Task: estimate the G0W0@ωB97X-D3(BJ)//ωB97X-D3(BJ) result for gaseous SiF3(SMe) (name: trifluoro(methanethiolato)silane) (remark: not checked against measurements).
Answer: vertical ionization energy from occupied level 11 (counted from the HOMO, degenerate levels as one) 21.8 eV, vertical ionization energy from occupied level 12 (counted from the HOMO, degenerate levels as one) 25.0 eV, vertical ionization energy from occupied level 13 (counted from the HOMO, degenerate levels as one) 37.8 eV and vertical ionization energy from occupied level 14 (counted from the HOMO, degenerate levels as one) 38.6 eV